r²SCANh run on Zn12TiSi5O24 in P1 finished: average volume per atom = 12.6 Å^3/atom
optB86b-vdW run on Ga2SiTe in I-42d finished: average volume per atom = 26.2 Å^3/atom